According to DFT-PBEsol, Ba_Rb in ordered Cs0.75Rb0.25F (Pm-3m) (1 in 4) has a substitution energy E_sub of 0.2 eV.
At the DFT (r2SCAN) level, Zr_La in La2Zn17 (R-3m) (1 in 4) shows a substitution energy E_sub of 1.3 eV.
According to DFT-PBEsol, P_As (8-fold site) in Hf2SiAs3 (P-4m2) (1 in 12) has a substitution energy E_sub of -0.4 eV.
At the DFT-PBEsol level, I_Te (next to 3 Be and 1 Cd) in BeCd2Te3 (P3m1) (1 in 12) shows a substitution energy E_sub of 0.7 eV.